Calculated properties

Crystal  Case  Method  Remark  Pt 4f7/2 BE (vs. E$_{F}$, one-point calibration to experiment) [eV]  Pt 4f7/2 chemical shift referenced to the substrate's own Pt 4f7/2 line [eV]
adsorbate-free Pt (111) facet  surface Pt atom (bonded to 9 Pt, and to Co of the adsorbate; level with the adsorbate-free surface's top heavy atom; one of 2 alike) beside the adsorbed product of the step Co(C5H5)(CO)* → Co(C5H5)* + CO* (earlier: CoCp(CO)2 dissociates at its bond to CO), at a coverage of 0.94/nm²  PBEsol ΔSCF on r2SCAN+rVV10 geometries  its lab check passed, but had no case like this; the program warned about the relaxation's electronic state; the product may have lower forms  71.06  0.00